First-principles data

tetragonal HfZrO4 (space group I41/a, No. 88), neutral missing Zr atom, 24-atom host supercell | PBE (remark: doubtful) | net spin moment of the cell 2.058 μB
monoclinic HfZrS4 (space group C2/m, No. 12), nanosheet, layer count 1 | HSE06@PBE | ionization potential 6.97 eV
orthorhombic Mn2FeSn (space group Ama2, No. 40) | LDA (remark: doubtful: it includes the strain energy of another functional's geometry) | energy of formation 0.21 eV per atom
orthorhombic KNaTe (space group Pnma, No. 62), neutral interstitial K, 24 atoms per supercell, pure elements as reference | vdW-DF-cx (remark: doubtful: it includes the strain energy of another functional's geometry) | defect formation energy 1.88 eV